AlI3Cl6 in P-1
functional: r2SCAN meta-GGA
K0: 4 GPa

CaRh6As4 in P-6m2
functional: r2SCAN meta-GGA
K0: 186 GPa

La3RhSn2 in Pnma
functional: r²SCAN+rVV10
K0: 50 GPa

Nb7Ru6B8 in P6/m
functional: r2SCAN meta-GGA
K0: 291 GPa

CePd5Al2 in I4/mmm
functional: r2SCAN meta-GGA
K0: 136 GPa

CrAl7 in Fm-3m
functional: r2SCAN meta-GGA
K0: 96 GPa

Ti13In3 in P-6m2
functional: r2SCAN meta-GGA
K0: 105 GPa

Ta4MoFe in Cmmm
functional: r2SCAN meta-GGA
K0: 216 GPa

tavorite LiCr(PO4)F
functional: r²SCAN+U
K0: 98 GPa

Ag2Nb4O11 in Cc
functional: r2SCAN meta-GGA
K0: 146 GPa

Sr2IrZn in Amm2
functional: r²SCAN+rVV10
K0: 42 GPa

Sr2MnSi2O7 in P-421m
functional: r2SCAN meta-GGA
K0: 92 GPa

Ba8In8O19 in Cm
functional: r2SCAN meta-GGA
K0: 96 GPa

PbGa2O5 in Cmcm
functional: r2SCAN meta-GGA
K0: 154 GPa

B2 VRu in Pm-3m
functional: r2SCAN meta-GGA
K0: 250 GPa

AuSn5Se4 in I4/m
functional: r²SCAN+rVV10
K0: 58 GPa

Na2Sn(SeO4)2 in R-3m
functional: r2SCAN meta-GGA
K0: 52 GPa

MnVO4 in C2/c
functional: r²SCAN+U
K0: 75 GPa

Mg2BiN in R-3m
functional: r²SCAN+rVV10
K0: 78 GPa

CaPt4In6 in I-42m
functional: r2SCAN meta-GGA
K0: 105 GPa

Hf2BN in Cmcm
functional: r²SCAN+rVV10
K0: 236 GPa

Li4Ti2V3O10 in P-1
functional: r²SCAN+U
K0: 113 GPa

Bi2In2Se5 in P-3m1
functional: r²SCAN+rVV10
K0: 40 GPa

Li2TiN2 in P-3m1
functional: r2SCAN meta-GGA
K0: 136 GPa